Simulation summary

With SCAN, we obtain for ordered K<sub>0.25</sub>Li<sub>0.75</sub> in Fm-3m, cubic a theoretical energy gap of 0.0 eV.
Calculations on cubic ZnS (-3% equibiaxial strain in (001)) with Stillinger-Weber (force field) yield a strain energy of 13.07 meV/atom and a mean biaxial stress (tension positive) of -4.120 GPa.
With PBEsol, we obtain for SnGeSSe in R3m, rhombohedral a Hill-averaged shear modulus G<sub>H</sub> of 30.36 GPa, an isotropic Young's modulus in the Voigt–Reuss–Hill (VRH) scheme of 75.52 GPa, an elastic stiffness constant C<sub>11</sub> of 104.6 GPa, an elastic stiffness constant C<sub>12</sub> of 25.38 GPa, an elastic stiffness constant C<sub>13</sub> of 34.11 GPa and an elastic stiffness constant C<sub>33</sub> of 58.48 GPa.
With PBEsol, we obtain for CSiGe<sub>2</sub> in P-4m2, tetragonal a bulk modulus B of 111 GPa.